{"compound": "YBiOS2", "space_group": "Ima2", "method": "r²SCAN", "remark": "doubtful: the cell and its end members may not have kept one structure", "mixing enthalpy with respect to Ibam Bi2OS2 and Ibam Y2OS2 [meV per atom]": -1.987}
{"compound": "SiP", "space_group": "R-3m", "system": "at a pressure of 4.5 GPa", "method": "optPBE-vdW", "lowest zone-center optical phonon frequency (negative if imaginary) [cm-1]": 109.2}
{"compound": "TaNi2Si3", "space_group": "P-4m2", "method": "GGA-PBEsol", "density of states within about 0.2 eV of the Fermi energy [states/eV per atom]": 0.485, "G_Hill [GPa]": 67.57, "Young's modulus (Voigt–Reuss–Hill average) [GPa]": 178.6, "elastic stiffness c11 [GPa]": 272.7, "elastic stiffness c12 [GPa]": 69.12, "elastic stiffness c13 [GPa]": 138.0}
{"compound": "Co2Fe3", "space_group": "C2/m", "system": "+1.2% biaxial strain in the (001) plane", "method": "GGA-PBEsol", "average volume per atom [Å³/atom]": 11.2}
{"compound": "Cu3In2GaTe6", "space_group": "Cm", "method": "GGA-PBEsol", "bulk modulus [GPa]": 51}
{"compound": "Au2Al", "space_group": "P6_3/mmc", "measured": "Au2Al (γ): formation enthalpy -104.7 kJ/mol", "method": "HSE", "remark": "doubtful: it relaxed to a cell whose proportions differ from the given one's by over 8%", "E_form [eV per atom]": -0.23}
{"compound": "wolframite-type ScNbO4", "space_group": "P2/c", "system": "-2% uniaxial strain along [001]", "method": "HISS", "average volume per atom [Å³/atom]": 11.4}
{"compound": "Hg3Ga3Te2SeI3", "space_group": "P31m", "method": "r²SCAN+D3(BJ)", "calculated minimum direct energy gap [eV]": 1.177}
{"compound": "SrScInSnO6", "space_group": "R3", "method": "SOGGA", "electron effective mass [m_e]": 0.32}
{"compound": "CoGe", "space_group": "Pnma", "method": "GGA-PBEsol", "E_form [eV per atom]": -0.28}
{"compound": "Zr3TiO", "space_group": "Pm-3m", "method": "GGA-PBEsol", "E_form [eV per atom]": -1.15}
{"compound": "LiZnAs", "space_group": "P4/nmm", "method": "DFT-LDA", "direction-averaged hole mass mh (harmonic mean) [m_e]": 0.243}